DFT results

compound  space group  case  theory  theoretical widest band gap in the vicinity of the Fermi level [eV]  theoretical E_gap (HOMO-LUMO) [eV]  total spin magnetic moment of the cell [μB]  maximum local spin moment [μB]
NiNa₄TeO₆  P1̄  neutral sodium monovacancy (VNa) (site 1 of 5), cell size N_atoms = 48  hybrid DFT (HSE06)  2.744  0.457  7  1.731